HSEsol predicts that Be6Hg2MgZn3Te12 in Cm (remark: doubtful) has an electron band mass of 0.36 m₀.
r²SCAN gives Mg2GeSi2O8 in C2/m an electron band mass of 0.43 m₀.
HSE gives BeZnS2 in Cm an electron band mass of 0.39 m₀.
BEEF-vdW gives ordered CdS0.8Se0.2 in I-4 an electron band mass of 0.12 m₀.
r²SCAN+D3(BJ) gives ordered SnS0.5Se1.5 in P2/m (remark: doubtful) an electron band mass of 0.56 m₀.
BLYP predicts that ordered Mg0.5Zn0.5Se0.125Te0.875 in Pmm2 has an electron band mass of 0.13 m₀.
DFT-LDA gives silver lanthanum molybdate in I-4 (remark: doubtful) an electron band mass of 1.55 m₀.
DFT-LDA gives a 2D sheet of SnTeS4 in C2/m (2 layers) an electron band mass of 0.38 m₀.
r²SCAN gives ordered Mg0.2Cd0.8S in R3m an electron band mass of 0.18 m₀.
mTASK gives SnPtS2Se2 in C2/m an electron band mass of 0.69 m₀.
DFT-LDA gives HfZr4PtS12 in C2/m an electron band mass of 0.70 m₀.
GGA-PBEsol gives Mn3Al3Si2Ge in Fmm2 (remark: doubtful) an electron band mass of 0.99 m₀.
DFT-LDA gives AlGa2Se3 in P-1 (remark: doubtful) an electron band mass of 0.13 m₀.
r²SCAN predicts that CdHfN2 in P3m1 has an electron band mass of 0.23 m₀.
r²SCAN predicts that CsRb2Ag3As2 in R-3m has an electron band mass of 0.32 m₀.
sX-LDA predicts that ordered AlP0.5As0.5 in Pca2_1 has an electron band mass of 0.13 m₀.
r²SCAN+D3(BJ)-ATM gives Cs4RhO4 in C2/m (remark: doubtful) an electron band mass of 3.01 m₀.
GGA-PBEsol predicts that Pb2TiSnO6 in P4/mmm has an electron band mass of 0.29 m₀.
r²SCAN predicts that KAlSeTe in I212121 has an electron band mass of 0.28 m₀.
r²SCAN predicts that TeSeO4 in C222_1 has an electron band mass of 1.65 m₀.
rMS-RPBEl predicts that K2Na2ThO4 in C2/m has an electron band mass of 0.62 m₀.
TM predicts that NaLi2Nb3Rh3In3 in Imm2 (remark: doubtful) has an electron band mass of 0.28 m₀.
GGA-PBEsol gives ordered BaSe0.8Te0.2 in Immm (remark: doubtful) an electron band mass of 0.40 m₀.
GGA-PBEsol gives Li3Al2GaO6 in Cm an electron band mass of 0.38 m₀.